Computed values

TiRuO₄ (titanium ruthenium oxide) (Cmmm) by DFT (PBE) => a-axis lattice constant 6.547 Å, b 6.660 Å, unit-cell edge length c 2.969 Å, density 5.463 g/cm3, mean nearest-neighbor separation 1.971 Å, minimum interatomic distance 1.955 Å
Hf₂MoSiC₄ (P3m1), C-site B (BC) (next to 1 Hf and 3 Mo), 1 in every 16 substituted by DFT (PBEsol) => a-axis lattice constant 3.332 Å, unit-cell edge length c 11.28 Å, mean dopant–neighbour distance over the 4 closest atoms 2.162 Å, change in average atomic volume 0.796 %
Cd₆SSe₃Te₂ (P3m1) by DFT (r2SCAN) => formation energy -0.67 eV per atom
Cs₂PtCl₃Br₃ (R3m) by DFT (PBE) => formation energy -1.24 eV per atom
RuSbS (P2₁/c), (001) face, 5.7 Å thick film by DFT (PBEsol) => work function φ 4.63 eV
A-type Y₂O₃ (P3̄m1), (0001) face, 5.8 Å thick film by HSEsol => theoretical E_gap 5.33 eV [measured: bulk Y2O3 (Ia-3): band gap = 5.6 eV (approximate)]
ZrSi₂ (zirconium silicide) (Fddd) by DFT (r2SCAN) => near-Fermi-level density of states (DOS, window half-width ≈ 0.2 eV) 0.309 states/eV per atom
trigonal Te (P3₁21), neutral Cu in an interstitial position (Cuᵢ), 27-site supercell by PBE+D3(BJ) => largest displacement of a host atom 0.287 Å
Y₂Sc₃N₅ (yttrium scandium nitride) (C2/m) by DFT (r2SCAN) => theoretical maximum bandgap in the neighbourhood of the Fermi energy 0.465 eV, theoretical occupied-unoccupied gap 0.465 eV
Ga3P2As (P3m1), (11-20) surface, 3.9 Å film by vdW-DF-cx => theoretical minimum vertical band gap 2.037 eV
Al2O3, (100) film, about 12 Å thick, with In for the outermost Al by DFT (PBEsol) => electron affinity (EA) 3.60 eV
GeSc2Se2Te2 (Imm2), (100) surface, 8.3 Å film by DFT-LDA => mean nearest-neighbor separation 2.634 Å, z_max − z_min of the slab's atomic positions 6.597 Å, minimum interatomic distance 2.516 Å